At the PBEsol on HSE06 geometries level, the V<sub>B</sub>–S<sub>N</sub> pair in c-BN (charge +1, spin 1/2, about Cs symmetry, nucleus: B with 4 N at 1.54 to 1.56 Å, 1.54 Å from the atom with the most spin, mean of 2 alike) (remark: may be spin-contaminated) shows an isotropic ¹¹B hyperfine coupling a of -10.7 MHz, an axial ¹¹B hyperfine coupling b (A∥ = a + 2b) of 1.98 MHz, a quadrupole coupling eQVzz/h of ¹¹B of -0.22 MHz and a net spin on the atom (in its Voronoi cell) of 0.001 electrons.